At the r²SCAN, harmonic level, BaSnF6 in R-3, No. 148 (element: Sn) shows a one-dimensional root-mean-square displacement of tin at 298 K from r2SCAN of 0.088 Å.